| compound | symmetry | system | functional | result | observed |
|---|---|---|---|---|---|
| 87R-SiC | R3m | -2.4% biaxial strain in the (11-20) plane | HSE06 | calculated minimum vertical band gap 4.070 eV; strain energy Es 22.03 meV/atom; mean in-plane stress σ∥ (positive = tensile) -14.67 GPa | unstrained SiC (3C, F-43m): smallest direct gap 6.0 eV (298 K) |
| ScInSe3 | R3m | - | vdW-DF | calculated minimum vertical band gap 0.815 eV | - |